Calculations on Ag2ZnSiO4 [Pc] (-0.5% uniaxial strain along [001]) with SG4 yield an energy relative to the unstrained cell of 0.051 meV/atom and a uniaxial stress, positive in tension of -0.221 GPa.

With PET-OMAD-S (machine-learned potential), we obtain for VWMoRu [F$\bar{4}$3m, no. 216] an energy of formation of -0.07 eV/atom.

With PBEsol, we obtain for ScCo3Al4 [Im-3m] (remark: doubtful: the cell and its end members may not have kept one structure) an energy of mixing from ScAl and CoAl in the Pm-3m structure of 353.1 meV/atom.

Calculations on SrAu$_3$ [R$\bar{3}$m, no. 166] with PBEsol yield an elastic constant C13 of 28.88 GPa, an elastic constant C33 of 67.48 GPa, an elastic constant C44 of 17.35 GPa, a Drude plasma energy (mean over directions) of 5.299 eV, a Drude plasma energy (in the basal plane) of 6.057 eV and a Drude plasma energy (along c) of 3.296 eV.

With r2SCAN, we obtain for Pd$_3$Al$_2$ [I4/mmm, no. 139] a resistivity times mean free path, ρλ (along c) of 15.92 10⁻¹⁶ Ω m².

With HSE06, we obtain for CdGaSbS [R3m, no. 160] (-1.6% biaxial strain in the (11-20) plane) a volume of 26.7 Å³/atom.

With PBEsol, we obtain for primitive-mixed CuAu Cu$_2$ZnSnS$_4$ a theoretical band gap of 0.00 eV.

Calculations on Cd$_3$Pt$_4$Ga [I4/mmm, no. 139] with PBEsol yield a volume of 16.1 Å³/atom.

Calculations on Cd$_3$HgTl$_4$Cl$_4$ [I$\bar{4}$2m, no. 121] with r2SCAN yield a density of 6.974 g/cm³, a mean distance to the nearest neighbour of 3.030 Å, a lattice constant a of 6.166 Å, a lattice constant c of 18.75 Å, a mean distance from Hg to its 4 nearest neighbours of 3.083 Å and a mean distance from Cd to its 4 nearest neighbours of 3.083 Å.

With MACE-MPA-0 (machine-learned potential), we obtain for BaSrCa$_2$O$_2$Se$_2$ [P3m1, no. 156] (on the lattice of BaSrCa2O2S2) a lowest optical phonon at the zone centre (negative if imaginary) of 49.01 cm⁻¹.

Calculations on SnGe [F$\bar{4}$3m, no. 216] (-2.25% biaxial strain in the (110) plane, other dimensions held) with HSE06 (remark: doubtful) yield a theoretical band gap of 0.29 eV.

Calculations on Mg$_2$ScSn [P4/mmm, no. 123] (at 2 GPa) with PBEsol yield a lowest optical phonon at the zone centre (negative if imaginary) of 150.0 cm⁻¹.

With PET-OMat-S (machine-learned potential), we obtain for Ca3MoO6 [R-3] a bulk modulus of 105 GPa.

With HSE06, we obtain for Zr$_2$Ti$_2$Ru [R$\bar{3}$m, no. 166] a theoretical band gap of 0.00 eV.

With PET-OMat-S (machine-learned potential), we obtain for Ti2Sn [P63/mmc] (-1.5% biaxial strain in the (0001) plane) (remark: without LO-TO splitting) a top optical phonon of 268 cm-1.

With r2SCAN, we obtain for RbSc$_2$F$_7$ [Cmmm, no. 65] a volume of 14.3 Å³/atom.